Calculated properties

crystal  space group  system  functional  result
PtRuZn$_{2}$  P4/mmm  at p = 2 GPa  PW91  density of states N(E) averaged over approximately E$_{F}$ ± 0.2 eV 0.842 states/eV per atom
V$_{3}$AlO$_{6}$  R3  uniaxial strain ∥ [0001]: +2.4%, transverse dimensions constant  DFT-PBE  density of states N(E) averaged over approximately E$_{F}$ ± 0.2 eV 0.685 states/eV per atom; spin polarization around the Fermi energy 99.91 %; maximum atom-resolved spin moment 1.871 μ_B; applied uniaxial stress (σ > 0 for tension) 7.666 GPa